Calculated properties

[r2SCAN] cubic InNb3 (space group Pm-3n, cubic), Mn substitutional on In, substituted fraction x = 1/8: lattice parameter a = 5.279 Å, mean dopant-site bond length (CN = 12) = 2.853 Å, change in cell volume per atom = -1.555 %